First-principles data

Pb5Se5S (No. 12) by WC → DOS within ~0.4 eV of EF 0.597 states/eV per atom
Ni2Co4Ir (No. 160) by r²SCAN → enthalpy of formation 0.05 eV atom⁻¹
SnCd2SiAs4 (No. 39) by GGA-PBEsol → energy difference ΔE with respect to the I-4 ordered configuration 19.96 meV per atom
Au7Ir (No. 225) by GGA-PBEsol → ν_VRH 0.451, longitudinal wave speed cL in a polycrystal 3.358 km/s, isotropic aggregate VS 1.003 km/s, Debye characteristic temperature from elastic data 133.5 K
InMnGaF6 (P312) by DFT-LDA → enthalpy of formation -2.35 eV atom⁻¹
Ag5Te2Cl (No. 12) by GGA-PBEsol (remark: doubtful: it relaxed to a cell whose proportions differ from the given one's by over 8%) → average electron effective mass 0.22 m_0
Al2NbZr3C2 (No. 164) by GGA-PBEsol → volume 16.3 Å³ per atom
Ni6CoFeB4 (No. 38), 12 GPa by SCAN → DOS within ~0.4 eV of EF 0.610 states/eV per atom, spin polarization near EF -27.30 %, max. atomic spin moment ms 2.589 Bohr magnetons
InPd3 (No. 221), +0.8% axial strain in the [111] direction by r²SCAN → volume 16.1 Å³ per atom
ScSb (No. 194) by HSE → DOS within ~0.2 eV of EF 0.134 states/eV per atom
H3CdSBr3 (No. 1), in the H3CdSI3 lattice by r²SCAN+D3(BJ) (remark: doubtful) → reciprocal of the direction-averaged inverse hole effective mass 1.993 m_0
ScLa4SbSe2 (No. 10) by GGA-PBEsol → Sc-site bond length averaged over the 6 nearest neighbours 3.310 Å
C14H12N2Te4 (No. 2), 2 GPa by r²SCAN+D3(BJ) → volume 11.5 Å³ per atom
Cu2EuSi2 (No. 139), 4 GPa by rMS-RPBEl → DOS within ~0.2 eV of EF 1.185 states/eV per atom, spin polarization near EF 75.04 %, max. atomic spin moment ms 6.417 Bohr magnetons
Ga2Mo2C (No. 194), +1.6% axial strain in the [0001] direction by SevenNet-l3i5 (machine-learned potential) → volume 14.9 Å³ per atom
Cd4MgS5 (I-4m2) by r²SCAN (remark: without LO-TO splitting) → maximum zone-center phonon frequency (no LO-TO splitting) 363 cm^-1